First-principles data

Calculations on ZrTiSi2 [P21/m] with PBE yield a shortest Ti–neighbor distance in the first coordination shell of 2.612 angstrom and a longest Ti bond length in the first coordination shell of 2.862 angstrom.
With r2SCAN, we obtain for HfTiGe2Si2 [C2] a shortest Ti–neighbor distance in the first coordination shell of 2.646 angstrom and a longest Ti bond length in the first coordination shell of 3.331 angstrom.